Relaxed structures from a DFT study of interstitial Si near the interface of Si4O5N2 on Si(001)

They can include metastable forms and reference structures, such as a clean host or a free molecule. Learned potentials proposed many of the starting structures, and made any amorphous part.

A periodic cell (H6N22O54Si155, charge +1, net moment 1 μB), relaxed in r2SCAN:
237
Lattice="11.5491 0 0 0 11.5491 0 -0.5436 -0.5228 28.8671" pbc="T T T"
O 10.922 7.333 0.154
O 0.397 11.349 0.285
O 3.301 11.31 0.301
Si 10.304 11.424 0.509
Si 9.304 3.834 0.577
O 5.12 6.014 0.579
Si 4.562 7.531 0.642
Si 4.941 11.251 0.635
Si 2.192 3.55 0.668
Si 5.187 3.271 0.851
Si 9.482 7.468 1.021
Si 2.269 7.59 1.039
Si 1.846 11.348 1.113
Si 9.565 1.788 1.821
O 5.591 8.082 1.776
Si 5.466 5.239 2.032
Si 1.793 5.52 2.029
Si 9.553 9.595 1.974
Si 5.482 1.446 2.149
Si 1.837 1.818 2.236
Si 9.394 5.52 2.22
Si 5.54 9.657 2.278
Si 1.814 9.431 2.386
Si 7.584 1.719 3.268
Si 11.355 1.857 3.418
Si 7.394 5.606 3.401
Si 11.407 5.559 3.434
Si 7.613 9.655 3.394
Si 3.651 5.557 3.508
Si 11.338 9.46 3.523
Si 3.692 1.717 3.639
Si 3.695 9.557 3.733
Si 7.495 3.654 4.728
Si 7.497 7.607 4.699
Si 7.581 -0.065 4.822
Si 11.355 7.5 4.814
Si 11.363 11.45 4.79
Si 3.697 3.684 4.917
Si 11.378 3.703 4.862
Si 3.696 7.51 4.874
Si 3.642 11.437 5.051
Si 9.404 7.534 6.134
Si 9.475 -0.104 6.194
Si 1.744 3.685 6.237
Si 5.644 3.676 6.212
Si 9.411 3.704 6.159
Si 1.734 7.536 6.187
Si 5.64 7.556 6.18
Si 5.656 11.428 6.221
Si 1.668 11.434 6.255
Si 5.646 5.63 7.548
Si 9.415 5.632 7.536
Si 1.705 9.476 7.535
Si 5.615 9.483 7.548
Si 9.441 9.48 7.507
Si 1.723 1.783 7.61
Si 5.623 1.771 7.588
Si 9.451 1.798 7.566
Si 1.742 5.631 7.576
Si 3.678 1.761 8.916
Si 7.533 1.765 8.935
Si 3.695 5.639 8.912
Si 7.53 5.636 8.944
Si 11.35 5.637 8.921
Si 3.646 9.501 8.866
Si 7.535 9.495 8.905
Si 11.353 9.489 8.901
Si 11.361 1.785 8.953
Si 3.658 7.603 10.249
Si -0.18 -0.154 10.305
Si 3.655 -0.161 10.276
Si 7.52 -0.151 10.311
Si -0.179 3.702 10.288
Si 3.682 3.685 10.255
Si 7.517 3.687 10.265
Si -0.179 7.592 10.268
Si 7.528 7.59 10.273
Si 1.766 3.667 11.628
Si 5.597 3.694 11.62
Si 9.429 3.651 11.607
Si 1.744 7.569 11.647
Si 9.457 7.616 11.623
Si 5.581 7.671 11.602
Si 1.759 -0.16 11.678
Si 5.561 -0.149 11.651
Si 9.45 -0.144 11.674
Si 9.468 5.62 12.829
Si 5.539 5.705 12.836
Si 5.558 1.769 13.006
Si 9.437 1.772 13.048
Si 1.75 5.596 12.952
Si 1.74 1.766 13.053
Si 1.798 9.474 13.069
Si 5.613 9.538 13.098
Si 9.44 9.508 13.065
Si 7.511 5.787 14.041
Si -0.226 5.442 14.229
Si 3.695 5.681 14.29
Si -0.192 1.723 14.434
Si 7.473 1.734 14.372
Si 3.67 1.829 14.427
Si -0.161 9.436 14.384
Si 3.711 9.477 14.511
Si 7.549 9.639 14.507
Si 7.315 3.866 15.278
Si -0.145 7.372 15.493
Si 7.521 7.567 15.588
Si 3.607 3.825 15.741
Si -0.192 -0.225 15.803
Si 3.736 -0.083 15.805
Si -0.271 3.63 15.828
Si 3.738 7.487 15.841
Si 7.616 -0.001 16.05
Si 9.056 3.868 16.735
Si 5.618 4.458 16.799
Si 9.481 7.101 16.765
Si 5.768 6.811 16.94
Si 1.68 6.918 16.869
Si 1.745 0.209 17.001
H 1.728 1.708 17.011
Si 1.695 4.404 17.051
Si 5.577 -0.023 17.304
N 9.254 5.443 17.395
Si 9.672 -0.033 17.47
O 8.305 2.776 17.786
O 1.362 7.975 18.105
O 5.355 10.132 18.212
N 5.649 1.36 18.432
O 6.04 3.97 18.351
N 9.765 7.634 18.421
O 10.232 1.12 18.536
O 1.979 3.751 18.545
O 6.247 6.991 18.512
O 9.46 10.242 18.462
Si 6.901 2.615 18.607
Si 9.661 6.002 18.93
Si 1.834 -0.01 19.331
Si 9.375 8.944 19.418
O 11.068 5.391 19.457
O 3.383 8.697 19.547
Si 4.407 9.961 19.541
N 3.547 -0.078 19.617
Si 1.764 8.438 19.588
Si 4.535 1.341 19.788
N 1.037 1.523 19.94
Si 7.108 7.075 19.878
Si 10.861 1.346 20.029
Si 1.921 3.066 20.013
N 7.787 8.669 20.018
N 1.153 10.037 20.012
O 7.401 2.329 20.116
N 8.45 5.925 20.119
O 1.267 7.14 20.512
N 3.479 2.552 20.568
O 7.543 -0.299 20.822
Si 0.422 5.723 20.764
O 10.355 9.053 20.768
O 5.386 9.707 20.81
O 10.604 0.034 20.939
O 10.139 2.529 20.887
H 6.133 6.852 20.949
O 1.319 4.332 20.964
Si 6.991 9.748 21.062
Si 7.038 1.194 21.237
Si -0.112 10.221 21.161
N 5.357 1.174 21.348
Si 8.994 5.642 21.709
N 10.744 5.888 22.02
H 2.874 0.562 22.088
Si 3.869 1.638 22.067
O 8.631 4.165 22.248
Si 9.25 2.674 22.254
O 7.996 1.657 22.46
O 8.113 6.683 22.586
O 7.278 9.261 22.603
O 0.559 10.367 22.655
Si 2.489 6.324 23.164
Si 7.23 7.812 23.313
O 5.639 7.388 23.391
O 3.947 2.063 23.647
O 10.188 2.458 23.552
Si 10.927 6.257 23.677
H 0.962 4.595 24
O 10.796 7.828 24.008
Si 1.021 10.908 24.134
N 0.958 5.573 24.314
O 2.529 -0.067 24.368
H 7.087 4.38 24.352
O 3.165 7.877 24.351
O 9.712 5.575 24.504
O 0.058 0.555 24.616
Si 4.768 7.445 24.744
Si 3.587 1.058 24.912
Si 10.496 1.678 24.929
N 7.837 7.754 24.92
N 0.882 9.49 25.11
N 7.14 4.943 25.189
Si 8.397 6.097 25.332
Si 10.889 8.791 25.325
O 4.915 0.293 25.438
O 9.786 9.948 25.432
O 4.635 5.996 25.454
O 9.222 0.95 25.614
Si 2.163 8.52 25.594
N 5.369 8.629 25.803
O 11.047 2.812 25.94
Si 7.064 8.845 26.03
N 7.271 10.564 26.017
O 3.014 1.972 26.122
Si 1.359 5.571 26.094
Si 5.78 5.101 26.223
O 1.81 7.101 26.285
Si 8.894 11.046 26.254
O 2.488 4.485 26.425
O 3.002 9.427 26.584
Si 5.934 -0.072 26.666
O 10.887 7.894 26.66
N 5.111 3.642 26.815
Si 3.414 3.273 27.038
N -0.016 5.249 27.023
N 8.865 6.173 26.956
Si 4.468 9.108 27.181
O 6.512 1.287 27.328
Si -0.403 3.59 27.351
Si 10.445 6.527 27.431
O 6.312 6.011 27.463
O 7.423 8.383 27.549
O 9.219 11.018 27.84
N 5.108 10.533 27.886
Si 6.081 2.729 27.972
Si 7.629 6.808 27.979
O 0.723 2.831 28.202
O 4.315 7.863 28.171
O 9.856 3.554 28.274
O 7.42 3.451 28.509
H 1.203 7.311 28.552
N 3.187 2.971 28.738

A periodic cell (H6N22O54Si155, charge +2), relaxed in r2SCAN:
237
Lattice="11.5491 0 0 0 11.5491 0 -0.5436 -0.5228 28.8671" pbc="T T T"
O 10.909 7.344 0.137
O 0.394 11.344 0.282
O 3.296 11.302 0.295
Si 10.301 11.426 0.512
Si 9.303 3.838 0.576
O 5.127 6.022 0.573
Si 4.555 7.534 0.641
Si 4.935 11.257 0.642
Si 2.194 3.553 0.668
Si 5.192 3.282 0.851
Si 9.473 7.468 1.019
Si 2.265 7.588 1.054
Si 1.842 11.346 1.113
Si 9.561 1.791 1.821
O 5.599 8.095 1.753
Si 5.47 5.249 2.031
Si 1.791 5.516 2.037
Si 9.547 9.595 1.975
Si 5.48 1.455 2.149
Si 1.834 1.818 2.233
Si 9.393 5.521 2.222
Si 5.539 9.661 2.283
Si 1.811 9.433 2.395
Si 7.583 1.719 3.27
Si 11.353 1.857 3.418
Si 7.395 5.608 3.405
Si 11.404 5.556 3.439
Si 7.611 9.655 3.401
Si 3.654 5.555 3.509
Si 11.333 9.459 3.527
Si 3.689 1.718 3.639
Si 3.694 9.554 3.738
Si 7.495 3.654 4.731
Si 7.497 7.607 4.705
Si 7.581 -0.065 4.828
Si 11.353 7.498 4.819
Si 11.36 11.449 4.794
Si 3.698 3.683 4.92
Si 11.376 3.7 4.867
Si 3.696 7.506 4.879
Si 3.644 11.436 5.054
Si 9.404 7.532 6.139
Si 9.474 -0.105 6.201
Si 1.744 3.683 6.24
Si 5.644 3.673 6.216
Si 9.41 3.701 6.164
Si 1.733 7.533 6.19
Si 5.64 7.553 6.185
Si 5.657 11.427 6.228
Si 1.668 11.432 6.256
Si 9.416 5.629 7.542
Si 1.707 9.473 7.539
Si 9.441 9.478 7.512
Si 1.724 1.78 7.613
Si 5.624 1.77 7.595
Si 9.45 1.796 7.574
Si 1.742 5.628 7.581
Si 5.645 5.626 7.553
Si 5.615 9.48 7.553
Si 3.678 1.756 8.921
Si 7.533 1.761 8.945
Si 3.696 5.635 8.915
Si 7.53 5.632 8.949
Si 11.351 5.633 8.925
Si 3.647 9.496 8.87
Si 7.535 9.49 8.91
Si 11.354 9.485 8.904
Si 11.362 1.781 8.957
Si -0.177 -0.159 10.308
Si 3.657 -0.165 10.28
Si 7.521 -0.158 10.317
Si -0.177 3.698 10.292
Si 3.681 3.681 10.259
Si 7.518 3.685 10.274
Si -0.176 7.587 10.271
Si 3.658 7.597 10.252
Si 7.528 7.584 10.279
Si 9.433 3.647 11.614
Si 1.768 3.662 11.633
Si 5.595 3.689 11.627
Si 9.459 7.61 11.626
Si 5.58 7.664 11.608
Si 1.761 -0.167 11.682
Si 5.562 -0.157 11.657
Si 9.453 -0.152 11.677
Si 1.745 7.564 11.652
Si 9.474 5.617 12.838
Si 5.532 5.699 12.845
Si 5.559 1.762 13.011
Si 9.439 1.763 13.05
Si 1.752 5.591 12.957
Si 1.744 1.759 13.054
Si 1.802 9.468 13.073
Si 5.612 9.528 13.105
Si 9.445 9.499 13.07
Si 7.511 5.778 14.043
Si -0.219 5.441 14.242
Si 3.689 5.675 14.307
Si -0.188 1.713 14.434
Si 7.476 1.727 14.376
Si 3.672 1.817 14.432
Si -0.155 9.427 14.391
Si 3.71 9.466 14.521
Si 7.551 9.63 14.509
Si 7.318 3.858 15.283
Si -0.13 7.37 15.516
Si 7.517 7.557 15.588
Si 3.611 3.809 15.745
Si -0.188 -0.232 15.804
Si 3.739 -0.095 15.813
Si -0.269 3.616 15.828
Si 3.728 7.481 15.865
Si 7.619 -0.011 16.052
Si 9.06 3.858 16.739
Si 5.619 4.448 16.803
Si 9.479 7.092 16.759
Si 5.767 6.802 16.943
Si 1.679 6.878 16.908
Si 1.747 0.19 17.011
H 1.729 1.689 17.04
Si 1.698 4.375 17.052
Si 5.582 -0.037 17.31
N 9.269 5.434 17.399
Si 9.677 -0.037 17.468
O 8.308 2.769 17.793
O 1.355 7.829 18.228
O 5.362 10.118 18.222
N 5.656 1.346 18.441
O 6.039 3.96 18.356
N 9.762 7.634 18.414
O 10.239 1.117 18.534
O 6.251 6.982 18.516
O 9.471 10.243 18.469
Si 6.903 2.608 18.612
O 1.969 3.74 18.56
Si 9.676 6.007 18.926
Si 1.842 -0.037 19.341
Si 9.38 8.94 19.414
O 11.102 5.427 19.454
N 3.554 -0.096 19.628
O 3.401 8.674 19.577
Si 4.42 9.948 19.553
Si 1.79 8.4 19.658
Si 4.542 1.325 19.792
Si 7.119 7.069 19.874
Si 10.865 1.332 20.026
N 1.043 1.499 19.951
Si 1.923 3.041 20.02
N 7.794 8.664 20.017
N 1.171 10.005 20.04
O 7.402 2.331 20.124
N 8.467 5.921 20.119
N 3.482 2.535 20.575
O 1.326 7.12 20.681
O 7.553 -0.3 20.816
Si 0.433 5.696 20.779
O 10.361 9.033 20.768
O 5.398 9.698 20.824
O 10.605 0.017 20.933
O 10.147 2.518 20.885
O 1.323 4.31 20.985
H 6.154 6.84 20.954
Si 7.005 9.748 21.058
Si 7.043 1.189 21.239
Si -0.114 10.206 21.164
N 5.363 1.161 21.356
Si 8.995 5.628 21.705
N 10.751 5.871 22.027
H 2.887 0.538 22.096
Si 3.874 1.621 22.07
Si 9.256 2.661 22.251
O 8.639 4.156 22.254
O 8.002 1.648 22.463
O 8.128 6.671 22.598
O 7.303 9.263 22.601
O 0.551 10.357 22.665
Si 2.591 6.377 23.26
Si 7.248 7.816 23.303
O 5.643 7.406 23.376
O 10.196 2.452 23.548
O 3.936 2.063 23.648
Si 10.904 6.294 23.665
H 1.027 4.715 23.925
O 10.774 7.868 23.96
Si 1.016 10.913 24.134
H 7.112 4.358 24.335
N 1.025 5.683 24.279
O 3.134 7.808 24.331
O 2.524 -0.072 24.373
O 9.739 5.591 24.527
O 0.052 0.55 24.63
Si 4.807 7.449 24.746
Si 3.58 1.059 24.914
Si 10.491 1.679 24.93
N 7.833 7.753 24.918
N 0.871 9.483 25.108
N 7.141 4.941 25.162
Si 8.394 6.096 25.33
Si 10.866 8.8 25.306
O 4.906 0.293 25.443
O 4.625 5.974 25.39
O 9.773 9.956 25.432
O 9.212 0.958 25.614
Si 2.137 8.532 25.628
N 5.367 8.627 25.803
O 11.038 2.816 25.937
Si 7.069 8.851 26.03
N 7.264 10.567 26.016
O 3.003 1.975 26.119
Si 1.367 5.59 26.117
Si 5.779 5.084 26.195
O 1.838 7.113 26.329
Si 8.884 11.057 26.259
O 2.495 4.492 26.399
O 3.023 9.455 26.544
O 10.88 7.868 26.614
Si 5.928 -0.067 26.669
N 5.109 3.638 26.8
Si 3.412 3.272 27.037
N -0.02 5.251 27.002
N 8.849 6.164 26.955
Si 4.47 9.114 27.188
O 6.511 1.29 27.326
Si -0.401 3.588 27.349
O 6.29 6.029 27.414
Si 10.43 6.522 27.42
O 7.417 8.38 27.545
O 9.213 11.02 27.841
N 5.109 10.534 27.89
Si 6.085 2.734 27.969
Si 7.611 6.801 27.976
O 0.741 2.841 28.185
O 4.281 7.86 28.154
O 9.872 3.569 28.288
O 7.43 3.461 28.485
H 1.187 7.306 28.571
N 3.191 2.982 28.735

A periodic cell (H6N22O54Si155, charge +2), relaxed in r2SCAN:
237
Lattice="11.5491 0 0 0 11.5491 0 -0.5436 -0.5228 28.8671" pbc="T T T"
O 10.949 7.447 0.21
O 0.434 11.393 0.335
O 3.345 11.389 0.352
Si 10.34 11.47 0.515
Si 2.207 3.63 0.618
O 5.213 6.09 0.623
Si 4.989 11.331 0.645
Si 9.349 3.958 0.679
Si 4.629 7.601 0.663
Si 5.252 3.367 0.886
Si 9.498 7.535 1.042
Si 2.318 7.646 1.004
Si 1.885 11.402 1.139
Si 9.578 1.845 1.829
O 5.584 8.135 1.873
Si 1.797 5.586 2.015
Si 9.561 9.654 2
Si 5.506 5.318 2.083
Si 5.514 1.52 2.168
Si 1.842 1.897 2.219
Si 9.384 5.623 2.311
Si 5.556 9.723 2.319
Si 1.843 9.459 2.389
Si 7.609 1.757 3.283
Si 11.37 1.891 3.414
Si 11.429 5.604 3.448
Si 7.631 9.703 3.422
Si 3.647 5.593 3.505
Si 7.398 5.665 3.476
Si 11.36 9.493 3.52
Si 3.697 1.765 3.623
Si 3.698 9.598 3.754
Si 7.5 7.664 4.74
Si 11.376 -0.073 4.792
Si 7.591 -0.025 4.844
Si 7.506 3.681 4.751
Si 11.37 7.537 4.827
Si 3.698 3.718 4.918
Si 11.386 3.733 4.864
Si 3.7 7.538 4.883
Si 3.638 -0.067 5.053
Si 9.415 7.545 6.14
Si 5.654 -0.113 6.219
Si 9.487 -0.099 6.197
Si 1.748 3.686 6.236
Si 5.643 3.674 6.212
Si 9.424 3.706 6.165
Si 1.741 7.545 6.193
Si 5.636 7.567 6.192
Si 1.669 -0.109 6.258
Si 5.636 5.625 7.541
Si 9.419 5.632 7.531
Si 1.705 9.477 7.538
Si 5.602 9.489 7.548
Si 9.443 9.482 7.508
Si 1.717 1.782 7.611
Si 5.614 1.769 7.589
Si 9.456 1.795 7.567
Si 1.735 5.628 7.569
Si 3.669 1.721 8.908
Si 7.531 1.729 8.923
Si 3.688 5.609 8.896
Si 7.527 5.607 8.924
Si 11.346 5.611 8.913
Si 3.64 9.471 8.865
Si 7.529 9.465 8.89
Si 11.348 9.462 8.896
Si 11.357 1.753 8.951
Si 3.66 3.648 10.225
Si 7.504 3.654 10.238
Si 3.64 7.561 10.233
Si -0.19 3.67 10.273
Si -0.19 7.557 10.256
Si 7.512 7.55 10.251
Si 3.639 11.349 10.269
Si -0.19 11.356 10.297
Si 7.507 11.357 10.294
Si 1.756 3.603 11.603
Si 5.577 3.63 11.576
Si 9.414 3.589 11.58
Si 1.729 7.503 11.632
Si 5.565 7.603 11.58
Si 9.439 7.552 11.602
Si 5.549 11.327 11.631
Si 1.742 11.317 11.667
Si 9.434 11.335 11.655
Si 5.496 5.624 12.794
Si 9.443 5.551 12.804
Si 1.725 5.522 12.926
Si 1.721 1.695 13.018
Si 5.534 1.706 12.956
Si 9.411 1.702 13.011
Si 9.414 9.431 13.045
Si 1.777 9.394 13.055
Si 5.587 9.457 13.076
Si 7.467 5.679 13.996
Si -0.248 5.327 14.202
Si 7.439 1.654 14.324
Si 3.667 5.588 14.266
Si -0.215 1.623 14.386
Si 3.656 1.735 14.379
Si -0.187 9.312 14.363
Si 3.689 9.373 14.494
Si 7.518 9.539 14.487
Si 7.274 3.77 15.249
Si -0.183 7.241 15.478
Si 7.453 7.442 15.537
Si 3.572 3.71 15.691
Si -0.221 11.218 15.738
Si 3.726 -0.176 15.757
Si 11.236 3.499 15.799
Si 3.703 7.378 15.829
Si 7.551 -0.077 15.993
Si 9.002 3.71 16.727
Si 9.4 6.892 16.678
Si 5.567 4.344 16.764
Si 1.649 6.725 16.837
Si 1.725 0.131 16.911
H 1.696 1.627 16.92
Si 5.73 6.686 16.934
Si 1.671 4.24 17.021
Si 5.529 -0.117 17.306
Si 9.602 -0.109 17.351
N 9.221 5.268 17.399
O 8.201 2.63 17.747
O 1.356 7.652 18.156
O 5.304 10.031 18.192
O 5.958 3.853 18.316
N 9.616 7.503 18.279
O 9.338 10.144 18.304
O 10.161 1.07 18.39
N 5.58 1.24 18.462
O 1.981 3.603 18.52
O 6.226 6.801 18.5
Si 6.819 2.509 18.61
Si 9.619 5.912 18.921
Si 1.799 -0.16 19.217
Si 9.196 8.818 19.214
O 11.065 5.399 19.453
O 3.395 8.552 19.519
Si 4.382 9.841 19.541
N 3.484 -0.218 19.639
Si 1.795 8.236 19.579
Si 4.474 1.196 19.828
N 0.972 1.374 19.819
N 1.1 9.848 19.787
Si 10.791 1.213 19.896
Si 7.065 6.952 19.886
N 7.655 8.593 19.905
Si 1.854 2.938 19.999
O 7.335 2.284 20.122
N 8.457 5.86 20.161
O 10.232 8.786 20.504
O 10.468 -0.207 20.594
N 3.385 2.385 20.617
O 1.351 7.016 20.625
O 7.503 -0.353 20.759
Si 0.412 5.643 20.793
O 5.351 9.653 20.82
Si -0.274 9.958 20.79
O 10.145 2.321 20.899
O 1.25 4.198 20.925
H 6.09 6.743 20.958
Si 6.968 9.684 21.016
Si 7.034 1.131 21.244
N 5.335 1.088 21.379
Si 9.043 5.598 21.771
Si 3.879 1.578 22.123
N 10.782 5.887 22.054
H 2.885 0.414 22.257
Si 9.323 2.553 22.306
O 8.777 4.074 22.284
O 0.301 10.088 22.315
O 8.017 1.582 22.455
O 7.368 9.223 22.527
Si 0.821 0.083 22.611
O 8.089 6.62 22.6
Si 7.267 7.813 23.322
O 5.671 7.476 23.397
O 10.291 2.232 23.594
O 3.936 2.095 23.659
Si 11.044 6.232 23.739
H 1.358 4.787 23.811
O 10.966 7.828 24.11
H 7.14 4.472 24.379
N 0.925 5.509 24.37
O 3.273 8.196 24.381
O 9.721 5.644 24.487
Si 4.75 7.592 24.722
Si 1.172 -0.252 24.851
N 7.898 7.831 24.921
O 2.749 0.054 24.96
Si 3.787 1.276 25.093
Si 10.456 1.837 25.175
N 7.186 5.042 25.211
Si 10.968 8.885 25.348
N 0.938 9.663 25.258
O 4.664 6.112 25.42
Si 8.461 6.177 25.352
O 9.859 10.066 25.36
O 5.183 0.613 25.514
O 0.196 0.877 25.486
Si 2.259 8.631 25.59
O 9.157 1.034 25.679
N 5.436 8.71 25.838
Si 1.4 5.685 26.026
Si 7.118 8.912 26.043
O 10.66 3.152 26.062
N 7.333 10.629 26.064
O 3.138 2.235 26.192
Si 5.818 5.25 26.211
O 1.798 7.229 26.23
Si 8.953 -0.462 26.258
O 2.582 4.708 26.544
O 3.031 9.453 26.73
Si 6.073 0.046 26.761
O 10.864 8.093 26.753
N 5.206 3.792 26.885
N 8.933 6.253 26.982
Si 3.503 3.509 27.124
N 0.066 5.435 27.085
Si 4.538 9.188 27.205
Si -0.399 3.827 27.441
O 6.642 1.375 27.501
O 6.352 6.151 27.455
Si 10.504 6.681 27.469
O 7.522 8.477 27.564
O 9.308 11.033 27.84
N 5.164 10.639 27.912
Si 6.184 2.863 28.016
Si 7.687 6.898 27.978
O 0.8 2.953 28.095
O 4.471 7.978 28.26
O 7.549 3.582 28.509
H 1.258 7.398 28.523
O 10.059 3.817 28.608
N 3.248 3.103 28.802

A periodic cell (H6N22O54Si155), relaxed in r2SCAN:
237
Lattice="11.5491 0 0 0 11.5491 0 -0.5436 -0.5228 28.8671" pbc="T T T"
O 10.976 7.417 0.204
O 0.448 11.387 0.322
O 3.36 11.38 0.341
Si 10.356 11.467 0.523
Si 2.227 3.628 0.638
O 5.216 6.087 0.614
Si 9.37 3.941 0.657
Si 4.634 7.597 0.663
Si 5.001 11.322 0.652
Si 5.258 3.36 0.889
Si 9.525 7.525 1.041
Si 2.326 7.641 1.01
Si 1.9 11.398 1.136
Si 9.594 1.84 1.822
O 5.59 8.125 1.872
Si 1.811 5.579 2.014
Si 9.583 9.645 1.99
Si 5.515 5.311 2.074
Si 5.518 1.512 2.165
Si 1.86 1.885 2.216
Si 9.406 5.604 2.29
Si 5.568 9.718 2.312
Si 1.855 9.463 2.382
Si 7.616 1.756 3.277
Si 11.382 1.887 3.413
Si 11.439 5.602 3.449
Si 7.644 9.693 3.411
Si 3.661 5.596 3.506
Si 7.414 5.659 3.459
Si 11.374 9.485 3.521
Si 3.706 1.761 3.632
Si 3.712 9.596 3.75
Si 7.511 3.677 4.742
Si 7.508 7.653 4.73
Si 11.379 -0.077 4.783
Si 7.595 -0.032 4.831
Si 11.372 7.53 4.824
Si 3.704 3.716 4.914
Si 11.392 3.727 4.859
Si 3.704 7.538 4.877
Si 3.641 -0.071 5.049
Si 9.418 7.543 6.142
Si 9.49 -0.101 6.192
Si 1.751 3.688 6.235
Si 5.647 3.678 6.211
Si 9.425 3.706 6.163
Si 1.743 7.544 6.191
Si 5.64 7.565 6.188
Si 5.657 11.434 6.214
Si 1.67 -0.11 6.253
Si 5.641 5.626 7.544
Si 9.415 5.63 7.536
Si 1.699 9.476 7.532
Si 5.603 9.485 7.545
Si 9.439 9.48 7.509
Si 1.712 1.778 7.604
Si 5.615 1.764 7.583
Si 9.451 1.791 7.565
Si 1.735 5.629 7.57
Si 3.664 1.723 8.901
Si 7.524 1.735 8.926
Si 3.685 5.614 8.899
Si 7.522 5.611 8.936
Si 11.344 5.614 8.917
Si 3.633 9.474 8.859
Si 7.523 9.47 8.896
Si 11.346 9.465 8.897
Si 11.354 1.758 8.951
Si 3.654 3.645 10.222
Si 3.634 7.569 10.236
Si 7.496 3.652 10.251
Si 11.351 3.671 10.278
Si 7.505 7.557 10.264
Si 11.352 7.562 10.262
Si 3.629 11.348 10.265
Si 7.498 11.361 10.303
Si 11.351 11.359 10.3
Si 1.75 3.606 11.604
Si 5.557 3.631 11.581
Si 9.406 3.597 11.588
Si 1.721 7.512 11.639
Si 5.551 7.614 11.589
Si 9.433 7.564 11.611
Si 5.53 11.336 11.635
Si 9.426 -0.204 11.662
Si 1.735 11.323 11.67
Si 5.475 5.627 12.796
Si 9.436 5.56 12.81
Si 1.72 5.524 12.928
Si 1.713 1.699 13.026
Si 5.508 1.708 12.967
Si 9.404 1.709 13.023
Si 1.76 9.403 13.069
Si 9.404 9.443 13.058
Si 5.57 9.47 13.089
Si 7.447 5.687 13.979
Si -0.253 5.339 14.199
Si 7.418 1.659 14.314
Si 3.649 5.593 14.279
Si -0.218 1.627 14.396
Si 3.632 1.74 14.405
Si -0.203 9.334 14.383
Si 3.669 9.389 14.512
Si 7.502 9.558 14.493
Si 7.27 3.776 15.232
Si -0.206 7.25 15.482
Si 7.413 7.447 15.518
Si 3.553 3.723 15.718
Si 3.687 -0.168 15.796
Si 11.236 3.512 15.797
Si 3.667 7.387 15.841
Si -0.231 11.239 15.774
Si 7.538 -0.051 15.997
Si 9.353 6.879 16.634
Si 9.001 3.703 16.699
Si 5.57 4.346 16.753
Si 5.697 6.688 16.922
Si 1.61 6.771 16.873
Si 1.697 0.114 16.993
H 1.672 1.611 16.992
Si 1.643 4.264 17.049
Si 5.515 -0.098 17.311
Si 9.58 -0.079 17.377
N 9.195 5.26 17.378
O 8.22 2.599 17.712
N 9.536 7.507 18.224
O 1.314 7.764 18.154
O 5.302 10.06 18.215
O 6.002 3.868 18.299
O 9.225 10.148 18.251
N 5.573 1.267 18.449
O 10.167 0.986 18.512
O 1.914 3.591 18.533
O 6.174 6.789 18.495
Si 6.838 2.506 18.586
Si 9.579 5.929 18.89
Si 9.105 8.823 19.149
Si 1.774 -0.139 19.326
O 11.025 5.422 19.434
O 3.384 8.585 19.499
Si 1.783 8.275 19.606
Si 4.365 9.88 19.556
N 3.48 -0.179 19.652
Si 4.467 1.247 19.826
N 0.968 1.366 19.934
Si 7.016 6.957 19.873
N 7.575 8.602 19.875
N 1.086 9.878 19.928
Si 10.797 1.149 20.025
Si 1.835 2.93 20.024
O 7.378 2.279 20.086
N 8.426 5.886 20.138
O 10.136 8.77 20.4
N 3.402 2.45 20.598
O 1.353 6.983 20.574
O 7.491 -0.346 20.751
O 10.493 -0.222 20.827
Si 0.389 5.64 20.766
O 5.321 9.68 20.847
O 10.123 2.338 20.904
O 1.214 4.201 20.93
H 6.06 6.729 20.958
Si 6.938 9.699 21.009
Si -0.375 9.856 20.966
Si 7.031 1.149 21.22
N 5.349 1.151 21.352
Si 9.025 5.623 21.739
N 10.766 5.903 22.035
Si 3.895 1.627 22.133
O 8.723 4.108 22.239
H 2.97 0.513 22.278
Si 9.282 2.591 22.284
O 7.989 1.608 22.447
O 7.365 9.235 22.517
Si 1.278 9.469 22.457
O 8.1 6.649 22.59
O 1.047 11.085 22.961
Si 7.279 7.831 23.319
O 5.691 7.468 23.41
O 10.238 2.347 23.567
O 4.046 2.176 23.673
Si 11.041 6.228 23.72
H 1.371 4.81 23.778
O 10.952 7.828 24.111
N 0.932 5.523 24.346
H 7.156 4.472 24.38
O 3.316 8.161 24.421
O 9.729 5.637 24.48
Si 1.238 -0.31 24.553
Si 4.79 7.577 24.747
O 2.773 0.075 24.813
N 7.915 7.837 24.918
Si 3.808 1.28 25.046
O 0.25 0.827 25.112
Si 10.519 1.813 25.066
N 7.207 5.037 25.217
N 0.976 9.641 25.181
Si 8.474 6.181 25.346
O 4.695 6.098 25.439
Si 11.001 8.877 25.366
O 9.882 10.038 25.394
O 5.183 0.584 25.51
Si 2.285 8.616 25.598
O 9.246 1.018 25.662
N 5.467 8.708 25.852
O 10.815 3.068 26.021
Si 1.414 5.669 26.006
Si 7.147 8.92 26.048
N 7.362 10.637 26.061
O 3.16 2.192 26.194
Si 5.843 5.233 26.226
O 1.819 7.211 26.236
Si 8.986 -0.457 26.262
O 2.59 4.673 26.504
O 3.045 9.46 26.728
Si 6.082 0.042 26.753
O 10.925 8.072 26.761
N 5.217 3.779 26.886
N 8.958 6.262 26.97
Si 3.51 3.48 27.112
N 0.08 5.403 27.061
Si 4.553 9.19 27.21
Si -0.362 3.782 27.411
O 6.657 1.372 27.488
O 6.383 6.142 27.463
Si 10.534 6.656 27.465
O 7.554 8.478 27.566
O 9.317 -0.504 27.848
N 5.185 10.634 27.915
Si 6.187 2.85 28.022
Si 7.717 6.897 27.979
O 0.817 2.934 28.122
O 4.475 7.969 28.253
O 7.542 3.578 28.52
O 10.037 3.77 28.518
H 1.272 7.381 28.525
N 3.26 3.101 28.796
